Simulation summary

[r2SCAN ΔSCF on r2SCAN+rVV10 geometries] bare (010) surface of NiSi (space group Pnma, b < a and b < c), I atom (bonded to 2 Ni of the surface) of reacted SiH2I2 (split into SiH2 (on Ni and Si), I (on Ni) and I (on Si)), surface concentration Γ = 0.89 nm⁻² (remark: not checked against measurements; the thin slab distorts; the surface is metastable, as it has a lower form; other products may be lower): core-level I 3d5/2 binding-energy shift (relative to I bonded to Si in gaseous SiH2I2, after adding the adsorbate-free surface's work function) = -2.67 eV, initial-state part of the I 3d5/2 shift (relative to I bonded to Si in gaseous SiH2I2, after adding the adsorbate-free surface's work function) = 0.40 eV, final-state (screening) part of the I 3d5/2 shift (relative to I bonded to Si in gaseous SiH2I2, after adding the adsorbate-free surface's work function) = -3.07 eV
[r2SCAN+rVV10] individual Fe atom on free-standing graphene with a pore-6 defect (six atoms of one ring removed), its 6 edge atoms each decorated with a single H, at the site where it adsorbs (remark: this method missed its lab check): distance from the sheet's mid-plane = 1.47 Å
[r2SCAN+rVV10] In-substituted wurtzite Al0.83Sc0.17N (2.08% cation-site substitution), stress-free, single Al39Sc8InN48 special quasirandom structure, collective polarization reversal through the hexagonal-BN-like intermediate: volume per cation site (at the transition state) = 20.96 Å³, c/a ratio (at the transition state) = 1.292, calculated band gap (at the transition state) = 2.7 eV
[scalar-relativistic r2SCAN] pair of neutral Al and K atoms in vacuum, lowest-energy state found, separate α and β spatial orbitals: expectation value of S² (0.9 Å apart) = 2.07, expectation value of S² (1 Å apart) = 2.02, expectation value of S² (1.1 Å apart) = 2.03, expectation value of S² (1.2 Å apart) = 2.03, expectation value of S² (1.3 Å apart) = 2.04, expectation value of S² (1.4 Å apart) = 2.04
[transition-state theory on HSE06-D3(BJ)//r2SCAN+rVV10] amorphous Al2O3 with 7.2 OH per nm², reaction O-[C3H9Si]* + MoCp2H2 → O-MoH(C5H5)2* + [C3H9Si]H (MoCp2H2 = bis(cyclopentadienyl)dihydridomolybdenum) at a full inhibitor layer of (dimethylamino)trimethylsilane (bound by SiMe3(NMe2) + H* → SiC3H9* + C2H7N; 2.7 per nm²), less one molecule per cell,, 1.11 nm² cell, gas at 10 Pa (remark: not checked against measurements; from a constrained structure, not a true saddle; one patch of a glass that a learned potential made; the slab has a lower form; with estimated vibrations): log10 of the rate constant of the reaction from the adsorbed state in s⁻¹ (250 °C) = -22.3
[a collision-limit estimate on PBE0-D3(BJ)] the gas-phase reaction ScCl2(NiPr2) → ScCl2 + NiPr2 (remark: not checked against measurements): log10 of an upper bound on the high-pressure rate constant in s⁻¹ (200 °C) = -21.7, log10 of an upper bound on the high-pressure rate constant in s⁻¹ (300 °C) = -14.5, log10 of an upper bound on the high-pressure rate constant in s⁻¹ (400 °C) = -9.4
[r2SCAN on r2SCAN+rVV10 geometries] adsorbate-free Ru(0001), Al atom (in CH3Al; bonded to C, and to 3 Ru of the surface) of reacted AlMe2Cl (split into CH3Al (on Ru), CH3 (on Ru) and Cl (on Ru)), surface concentration Γ = 0.99 nm⁻² (remark: other products may be lower): Bader charge of Al (ground state) = 1.77 e, Bader charge of Al (with the core hole, counting its charge) = 0.79 e, adsorbate's gain of Bader electrons with the core hole (which overstates the charge transfer) = 1.82
[r2SCAN+rVV10] polar orthorhombic (Pca21) HfO2 with Al on 6.25% of the cation sites, Si on 3.12% of the cation sites and compensating vacancies on 1.56% of the O sites, stress-free, one quasi-random Hf29Al2SiO63 cell, uniform polarization reversal through the tetragonal structure (remark: the tetragonal structure is distorted): mean travel of the anions relative to the cations = 0.409 Å, effective charge of an anion over its travel = -1.93 e
[DD-PBE0] diffusion of the B interstitial or interstitialcy along the Σ19 (331)[1-10] symmetric tilt grain boundary in diamond-cubic Si, charge state 0 (remark: not checked against measurements; its electronic state is unsure): migration barrier (along [1-10]) = 1.08 eV, migration barrier in the easiest direction minus the bulk's = 0.69 eV, migration barrier in the easiest direction minus the bulk's, plus the segregation energy = -0.24 eV
[transition-state theory on r2SCAN+rVV10] amorphous Si3N4 with 4.3 NH2 and 4.3 NH per nm², carrying the product of Mo(PhEt)2 → Mo(PhEt)* + PhEt, reaction Mo(PhEt)* + H2 → Mo(H2)* + PhEt (with further changes of bonds, with the co-reactant's H-H bond parted), 1.16 nm² supercell, gas pressure 10 Pa (remark: not checked against measurements; a lower path may exist; its edge-sharing tetrahedra may be unusually reactive; one patch of a glass that a learned potential made; other bonds change too; the precursor's own reaction is doubtful; the saddle covers only part of the step; the slab has a lower form): log10 of the net rate per site in s⁻¹, ignoring competing reactions (150 °C) = -14.7, log10 of the net rate per site in s⁻¹, ignoring competing reactions (250 °C) = -11.2, log10 of the net rate per site in s⁻¹, ignoring competing reactions (350 °C) = -8.9, log10 of the net rate per site in s⁻¹, ignoring competing reactions (450 °C) = -7.2
[HISS] substitutional N at the O site in amorphous Ga2O3, at the position of a host O atom formerly bound to Ga (1.82 Å), Ga (1.87 Å) and Ga (2.16 Å) (remark: a learned potential made the glass; not checked against measurements, and a related check on crystals missed; a single hole may be bound too weakly; one site in one model): transition level below conduction band (+1/0) = 1.92 eV, transition level below conduction band (0/-1) = 2.00 eV, transition level above valence band (+1/0) = 2.56 eV, transition level above valence band (0/-1) = 2.48 eV
[ωB97M-V//ωB97X-D3(BJ)] gas-phase dissociative electron attachment e⁻ + VCl3(NHMe) → VCl2(NHMe) + Cl⁻ (remark: not checked against measurements): thermochemical threshold energy at 0 K = -0.32 eV